HSE06 with PBEsol spin-orbit and vibrational shifts run on Cu2O doped to 10^19.6 cm⁻³ with sodium, grown at 1100 °C in 10^−0.5 bar of hydrogen with the anion chemical potential a fraction 1 of the way from the anion-poor to the anion-rich limit, and subsequently annealed at 550 °C (remark: hydrogen from H2 or its compound with the anion, whichever gives it the lower chemical potential) finished: acceptor level = 0.145 eV
HSE (33% exact exchange) run on (Zn, Ag)-codoped CuGaSe2 (10^16 and 10^20.7 cm⁻³, respectively) annealed at 400 °C following growth at 950 °C with anion share 1, copper share 1 and a hydrogen partial pressure of 10^0 bar finished: acceptor level = 0.0408 eV